Simulation summary

Task: estimate the r²SCAN+rVV10 result for tetragonal (P42/nmc) Hf0.5Zr0.5O2:Er with Er at a cation-site fraction of 6.25% and compensating V_O at an O-site fraction of 1.56% (εxx = εyy = +2% referred to the polar phase's (111) plane, this phase's own lowest-energy orientation, one SQS realization, Hf15Zr15Er2O63) (remark: the tetragonal cell is distorted, and is tetragonal only on average).
Answer: mean in-plane stress (positive if tensile) 3.4 GPa